HSE06 predicts that H interstitial near the Si(111) interface with SiO2 (0.8 Å inside a-SiO2 from interface 2, coordinated by 1 O (q = +1) or 1 Si (q = -1)) (remark: one site in one model; a metastable level; its rebonding leaves an atom further out short of a bond; this method missed its lab check; includes rebonding) has an E − Ev of Si for the vertical 0 → -1 transition of 1.18 eV, an E(q = -1, geometry of q = 0) − E(q = -1, relaxed geometry) of 0.45 eV, an E − Ev of Si for the vertical -1 → 0 transition of 0.44 eV, an E(q = 0, geometry of q = -1) − E(q = 0, relaxed geometry) of 0.29 eV and a ΔQ between the relaxed geometries of charge states 0 and -1 of 3.8 amu^½ Å.

HSE06 predicts that a silicon monovacancy near the interface of HfO2 with the (001) face of silicon (8.5 Å into the Si from interface 2, the lower (001) face of Si against HfO2, at a site bonded to 4 Si) (remark: one site in one model; this method missed its lab check; includes rebonding) has an E − Ev of Si for the vertical 0 → -1 transition of 1.13 eV, an E(q = -1, geometry of q = 0) − E(q = -1, relaxed geometry) of 0.36 eV, an E − Ev of Si for the vertical -1 → 0 transition of 0.50 eV, an E(q = 0, geometry of q = -1) − E(q = 0, relaxed geometry) of 0.28 eV and a ΔQ between the relaxed geometries of charge states 0 and -1 of 7.8 amu^½ Å.